DFT results

hexagonal Al2Pd4ZrLa in P-6m2, no. 187 was studied in DFT (r2SCAN), where its plasma frequency equals 4.07 eV, its rms Fermi velocity equals 4.08 ×10⁵ m/s, its resistivity times mean free path equals 13.7 ×10⁻¹⁶ Ω m², its lowest plasma frequency equals 2.44 eV, its highest plasma frequency equals 4.68 eV and its resistivity times mean free path along best axis equals 10.7 ×10⁻¹⁶ Ω m².

Within DFT (r2SCAN), orthorhombic Al2AuTi3 in Cmmm, no. 65 is found to have a plasma frequency of 3.32 eV, a rms Fermi velocity of 3.53 ×10⁵ m/s, a resistivity times mean free path of 17.9 ×10⁻¹⁶ Ω m², a lowest plasma frequency of 1.87 eV, a highest plasma frequency of 4.18 eV and a resistivity times mean free path along best axis of 11.2 ×10⁻¹⁶ Ω m².

LaNiO3 in R-3c was studied in r²SCAN+U, where its plasma frequency equals 2.53 eV, its rms Fermi velocity equals 4.57 ×10⁵ m/s, its resistivity times mean free path equals 38.5 ×10⁻¹⁶ Ω m², its lowest plasma frequency equals 2.52 eV, its highest plasma frequency equals 2.54 eV and its resistivity times mean free path along best axis equals 38.5 ×10⁻¹⁶ Ω m².

monoclinic Fe2GeP in P2_1/c, no. 14 was studied in DFT (r2SCAN), where its plasma frequency equals 1.31 eV, its rms Fermi velocity equals 1.23 ×10⁵ m/s, its resistivity times mean free path equals 40.5 ×10⁻¹⁶ Ω m², its lowest plasma frequency equals 1.21 eV, its highest plasma frequency equals 1.45 eV and its resistivity times mean free path along best axis equals 35.9 ×10⁻¹⁶ Ω m².

Within r²SCAN+rVV10, monoclinic TaTeS in P2_1/m, no. 11 is found to have a plasma frequency of 2.88 eV, a rms Fermi velocity of 4.28 ×10⁵ m/s, a resistivity times mean free path of 27.3 ×10⁻¹⁶ Ω m², a lowest plasma frequency of 1.58 eV, a highest plasma frequency of 4.26 eV and a resistivity times mean free path along best axis of 12.9 ×10⁻¹⁶ Ω m².

Sc5NiPd2 in Pbam was studied in DFT (r2SCAN), where its plasma frequency equals 2.38 eV, its rms Fermi velocity equals 2.20 ×10⁵ m/s, its resistivity times mean free path equals 21.0 ×10⁻¹⁶ Ω m², its lowest plasma frequency equals 1.86 eV, its highest plasma frequency equals 2.83 eV and its resistivity times mean free path along best axis equals 16.9 ×10⁻¹⁶ Ω m².

Within DFT (r2SCAN), hexagonal Sn2NiTa6 in P-62m, no. 189 is found to have a plasma frequency of 2.50 eV, a rms Fermi velocity of 3.00 ×10⁵ m/s, a resistivity times mean free path of 24.8 ×10⁻¹⁶ Ω m², a lowest plasma frequency of 1.96 eV, a highest plasma frequency of 3.33 eV and a resistivity times mean free path along best axis of 13.6 ×10⁻¹⁶ Ω m².

orthorhombic Cr2BiGeO8 in Cmmm, no. 65 was studied in r²SCAN+U, where its plasma frequency equals 1.16 eV, its rms Fermi velocity equals 1.53 ×10⁵ m/s, its resistivity times mean free path equals 60.8 ×10⁻¹⁶ Ω m², its lowest plasma frequency equals 0.64 eV, its highest plasma frequency equals 1.51 eV and its resistivity times mean free path along best axis equals 38.0 ×10⁻¹⁶ Ω m².

tetragonal Li2Cs3F6 in I4/mmm, no. 139 was studied in DFT (r2SCAN), where its plasma frequency equals 1.35 eV, its rms Fermi velocity equals 1.82 ×10⁵ m/s, its resistivity times mean free path equals 50.7 ×10⁻¹⁶ Ω m², its lowest plasma frequency equals 0.07 eV, its highest plasma frequency equals 1.65 eV and its resistivity times mean free path along best axis equals 33.9 ×10⁻¹⁶ Ω m².

Within DFT (r2SCAN), La2Pd4InAs3 in P-4m2 is found to have a plasma frequency of 3.26 eV, a rms Fermi velocity of 4.67 ×10⁵ m/s, a resistivity times mean free path of 23.2 ×10⁻¹⁶ Ω m², a lowest plasma frequency of 2.54 eV, a highest plasma frequency of 3.56 eV and a resistivity times mean free path along best axis of 19.7 ×10⁻¹⁶ Ω m².

Within DFT (r2SCAN), orthorhombic NiCo3P2 in Pmc2_1, no. 26 is found to have a plasma frequency of 0.97 eV, a rms Fermi velocity of 1.06 ×10⁵ m/s, a resistivity times mean free path of 62.7 ×10⁻¹⁶ Ω m², a lowest plasma frequency of 0.92 eV, a highest plasma frequency of 1.02 eV and a resistivity times mean free path along best axis of 53.0 ×10⁻¹⁶ Ω m².

tetragonal Rh4Y3Ca in P4/mmm, no. 123 was studied in DFT (r2SCAN), where its plasma frequency equals 5.51 eV, its rms Fermi velocity equals 8.05 ×10⁵ m/s, its resistivity times mean free path equals 13.4 ×10⁻¹⁶ Ω m², its lowest plasma frequency equals 5.45 eV, its highest plasma frequency equals 5.55 eV and its resistivity times mean free path along best axis equals 13.2 ×10⁻¹⁶ Ω m².

Within DFT (r2SCAN), triclinic RhCo2Se4 in P-1, no. 2 is found to have a plasma frequency of 2.08 eV, a rms Fermi velocity of 2.89 ×10⁵ m/s, a resistivity times mean free path of 36.2 ×10⁻¹⁶ Ω m², a lowest plasma frequency of 1.09 eV, a highest plasma frequency of 2.86 eV and a resistivity times mean free path along best axis of 19.8 ×10⁻¹⁶ Ω m².

Within DFT (r2SCAN), hexagonal V4C2AsS in P-6m2, no. 187 is found to have a plasma frequency of 3.88 eV, a rms Fermi velocity of 3.46 ×10⁵ m/s, a resistivity times mean free path of 12.1 ×10⁻¹⁶ Ω m², a lowest plasma frequency of 3.57 eV, a highest plasma frequency of 4.03 eV and a resistivity times mean free path along best axis of 10.9 ×10⁻¹⁶ Ω m².

tetragonal PdSrSi3 in I4mm, no. 107 was studied in DFT (r2SCAN), where its plasma frequency equals 5.22 eV, its rms Fermi velocity equals 7.91 ×10⁵ m/s, its resistivity times mean free path equals 15.1 ×10⁻¹⁶ Ω m², its lowest plasma frequency equals 3.99 eV, its highest plasma frequency equals 5.74 eV and its resistivity times mean free path along best axis equals 13.1 ×10⁻¹⁶ Ω m².

Within DFT (r2SCAN), cubic AlPtNiTi in F-43m, no. 216 is found to have a plasma frequency of 4.01 eV, a rms Fermi velocity of 3.30 ×10⁵ m/s and a resistivity times mean free path of 10.4 ×10⁻¹⁶ Ω m².

Within r²SCAN+rVV10, monoclinic U2ScRb3S6 in C2/m, no. 12 is found to have a plasma frequency of 0.48 eV, a rms Fermi velocity of 1.87 ×10⁵ m/s, a resistivity times mean free path of 506 ×10⁻¹⁶ Ω m², a lowest plasma frequency of 0.25 eV, a highest plasma frequency of 0.56 eV and a resistivity times mean free path along best axis of 369 ×10⁻¹⁶ Ω m².

Within DFT (r2SCAN), triclinic Pt2IrNi8 in P-1, no. 2 is found to have a plasma frequency of 4.65 eV, a rms Fermi velocity of 3.21 ×10⁵ m/s, a resistivity times mean free path of 9.32 ×10⁻¹⁶ Ω m², a lowest plasma frequency of 4.47 eV, a highest plasma frequency of 4.82 eV and a resistivity times mean free path along best axis of 8.34 ×10⁻¹⁶ Ω m².

Within DFT (r2SCAN), tetragonal SnSrN in P4/nmm, no. 129 is found to have a plasma frequency of 5.06 eV, a rms Fermi velocity of 10.5 ×10⁵ m/s, a resistivity times mean free path of 22.5 ×10⁻¹⁶ Ω m², a lowest plasma frequency of 1.41 eV, a highest plasma frequency of 6.11 eV and a resistivity times mean free path along best axis of 15.7 ×10⁻¹⁶ Ω m².

monoclinic PtCoSb6 in C2/m, no. 12 was studied in r²SCAN+rVV10, where its plasma frequency equals 2.52 eV, its rms Fermi velocity equals 3.81 ×10⁵ m/s, its resistivity times mean free path equals 33.0 ×10⁻¹⁶ Ω m², its lowest plasma frequency equals 2.45 eV, its highest plasma frequency equals 2.62 eV and its resistivity times mean free path along best axis equals 31.0 ×10⁻¹⁶ Ω m².

tetragonal In6ZrMg in P4/mmm, no. 123 was studied in DFT (r2SCAN), where its plasma frequency equals 5.03 eV, its rms Fermi velocity equals 7.09 ×10⁵ m/s, its resistivity times mean free path equals 15.0 ×10⁻¹⁶ Ω m², its lowest plasma frequency equals 4.89 eV, its highest plasma frequency equals 5.28 eV and its resistivity times mean free path along best axis equals 14.1 ×10⁻¹⁶ Ω m².

orthorhombic ZnNi3Ca4 in Pmm2, no. 25 was studied in DFT (r2SCAN), where its plasma frequency equals 3.07 eV, its rms Fermi velocity equals 3.73 ×10⁵ m/s, its resistivity times mean free path equals 22.0 ×10⁻¹⁶ Ω m², its lowest plasma frequency equals 1.94 eV, its highest plasma frequency equals 3.76 eV and its resistivity times mean free path along best axis equals 13.1 ×10⁻¹⁶ Ω m².

tetragonal GaZnAg2 in P4/mmm, no. 123 was studied in DFT (r2SCAN), where its plasma frequency equals 7.96 eV, its rms Fermi velocity equals 13.0 ×10⁵ m/s, its resistivity times mean free path equals 10.6 ×10⁻¹⁶ Ω m², its lowest plasma frequency equals 7.61 eV, its highest plasma frequency equals 8.13 eV and its resistivity times mean free path along best axis equals 10.3 ×10⁻¹⁶ Ω m².

tetragonal SnMgDy in I4/mmm, no. 139 was studied in DFT (r2SCAN), where its plasma frequency equals 3.03 eV, its rms Fermi velocity equals 5.16 ×10⁵ m/s, its resistivity times mean free path equals 28.8 ×10⁻¹⁶ Ω m², its lowest plasma frequency equals 2.10 eV, its highest plasma frequency equals 3.41 eV and its resistivity times mean free path along best axis equals 23.2 ×10⁻¹⁶ Ω m².

cubic BiFe6Sc12 in Im-3, no. 204 was studied in DFT (r2SCAN), where its plasma frequency equals 1.74 eV, its rms Fermi velocity equals 1.54 ×10⁵ m/s, its resistivity times mean free path equals 28.8 ×10⁻¹⁶ Ω m² and its spin polarisation of current equals 29 %.

Within DFT (r2SCAN), rhombohedral Zn3RuZr2 in R-3m, no. 166 is found to have a plasma frequency of 4.13 eV, a rms Fermi velocity of 4.40 ×10⁵ m/s, a resistivity times mean free path of 13.3 ×10⁻¹⁶ Ω m², a lowest plasma frequency of 4.03 eV, a highest plasma frequency of 4.31 eV and a resistivity times mean free path along best axis of 12.1 ×10⁻¹⁶ Ω m².

Within DFT (r2SCAN), orthorhombic AlGa5Mg2 in Pbam, no. 55 is found to have a plasma frequency of 8.15 eV, a rms Fermi velocity of 11.8 ×10⁵ m/s, a resistivity times mean free path of 9.28 ×10⁻¹⁶ Ω m², a lowest plasma frequency of 7.74 eV, a highest plasma frequency of 8.43 eV and a resistivity times mean free path along best axis of 8.79 ×10⁻¹⁶ Ω m².

Within DFT (r2SCAN), tetragonal SnIn3Mg12 in P4/mmm, no. 123 is found to have a plasma frequency of 6.84 eV, a rms Fermi velocity of 10.2 ×10⁵ m/s, a resistivity times mean free path of 11.2 ×10⁻¹⁶ Ω m², a lowest plasma frequency of 6.42 eV, a highest plasma frequency of 7.05 eV and a resistivity times mean free path along best axis of 10.6 ×10⁻¹⁶ Ω m².

orthorhombic In2Pt8Pd in Immm, no. 71 was studied in DFT (r2SCAN), where its plasma frequency equals 4.11 eV, its rms Fermi velocity equals 3.62 ×10⁵ m/s, its resistivity times mean free path equals 12.2 ×10⁻¹⁶ Ω m², its lowest plasma frequency equals 3.39 eV, its highest plasma frequency equals 4.70 eV and its resistivity times mean free path along best axis equals 9.72 ×10⁻¹⁶ Ω m².

cubic rubidium hexabromoantimonate(IV) in Fm-3m, no. 225 was studied in r²SCAN+rVV10, where its plasma frequency equals 1.54 eV, its rms Fermi velocity equals 2.96 ×10⁵ m/s and its resistivity times mean free path equals 62.9 ×10⁻¹⁶ Ω m².

Within DFT (r2SCAN), orthorhombic AlZn2Hf2 in Cmmm, no. 65 is found to have a plasma frequency of 3.56 eV, a rms Fermi velocity of 4.30 ×10⁵ m/s, a resistivity times mean free path of 18.0 ×10⁻¹⁶ Ω m², a lowest plasma frequency of 2.90 eV, a highest plasma frequency of 4.44 eV and a resistivity times mean free path along best axis of 11.9 ×10⁻¹⁶ Ω m².

triclinic C18H16IS8 in P-1, no. 2 was studied in r²SCAN+rVV10, where its plasma frequency equals 0.81 eV, its rms Fermi velocity equals 1.58 ×10⁵ m/s, its resistivity times mean free path equals 126 ×10⁻¹⁶ Ω m², its lowest plasma frequency equals 0.05 eV, its highest plasma frequency equals 1.19 eV and its resistivity times mean free path along best axis equals 63.6 ×10⁻¹⁶ Ω m².